Simulation summary

According to PBEsol, PbCd2SSe2 (Cm) (on the lattice of HgCd2SSe2) has a hole mass (harmonic mean over directions) of 0.838 m_e.
According to r2SCAN, In2Ga3N5 (R3m) has a hole mass (harmonic mean over directions) of 0.286 m_e.
According to r²SCAN+D3(BJ), CF5NS2 (P-1) (-1% biaxial strain in the (100) plane) (remark: doubtful) has a hole mass (harmonic mean over directions) of 4.574 m_e.
According to mBJ, SnSi2O6 (C222) (-2.4% biaxial strain in the (001) plane) has a hole mass (harmonic mean over directions) of 2.304 m_e.